Si(100)-(2×1), with one NH2 and one H on each dimer, and every NH2 on the same side of the row versus amorphous SiO2 with 4.1 OH per nm², initial uptake of tetrakis(ethylmethylamido)hafnium with no inhibitor, precursor at 10 Pa | transition-state theory on HSE06-D3(BJ)//r²SCAN+rVV10 (no better than guessing on published processes) (remark: r2SCAN+rVV10 missed its lab check on sticking probabilities; first steps on ideal surfaces, not a film's selectivity; one patch of a glass that a learned potential made; the slab has a lower form; this approach missed its lab check on selectivity; uptake on SiO2 may be too high) | log10 of the uptake rate on nitrided Si over that on SiO2 (150 °C) -0.6 | log10 of the uptake rate on nitrided Si over that on SiO2 (250 °C) -2.1 | log10 of the uptake rate on nitrided Si over that on SiO2 (350 °C) -3.2